Calculated properties

With DFT-HSE06, we obtain for Al_{i} in AlVO4 in P-1 a transition level above valence band (+3/+2) of 1.50 eV, a transition level below conduction band (+3/+2) of 3.21 eV, a transition level above valence band (+2/0) of 2.82 eV and a transition level below conduction band (+2/0) of 1.90 eV.

Calculations on H_{i} in Ca2Ti3O8 in C2/m with DD-RSH-CAM (remark: further charges may be stable) yield a transition level above valence band (+1/0) of 4.47 eV and a transition level below conduction band (+1/0) of 1.38 eV.

With DFT-HSE06, we obtain for interstitial H in Tb3Cu3Sb4 in I-43d (remark: 4f levels left out) a transition level above valence band (+1/0) of 0.58 eV and a transition level below conduction band (+1/0) of 0.00 eV.

Calculations on Mg_{In} in wolframite InNbO4 with r2SCAN with HSE06 band edges yield a transition level above valence band (+1/0) of 0.91 eV, a transition level below conduction band (+1/0) of 3.89 eV, a transition level above valence band (0/-1) of 0.93 eV and a transition level below conduction band (0/-1) of 3.88 eV.

With r2SCAN+rVV10 with HSE06 band edges, we obtain for H_{i} in α-V2O5 in Pmmn a transition level above valence band (+1/0) of 2.44 eV and a transition level below conduction band (+1/0) of 0.82 eV.

Calculations on an In_{Zn}-Sn_{Zn} pair in wurtzite ZnO with PBE0 yield a transition level above valence band (+3/+2) of 2.32 eV and a transition level above valence band (+2/+1) of 2.34 eV.

With DFT-HSE06, we obtain for La_{Ba} in BaSr2O3 in P-3m1 (remark: further charges may be stable) a transition level above valence band (+1/0) of 4.14 eV and a transition level below conduction band (+1/0) of 0.01 eV.

Calculations on La on Zr's site next to Si on Zr's site in monoclinic ZrO2 in P21/c with PBE0 (remark: the host may rearrange around La_Zr–Si_Zr(+1); the host may rearrange around La_Zr–Si_Zr(+2)) yield a transition level above valence band (+2/+1) of 0.70 eV.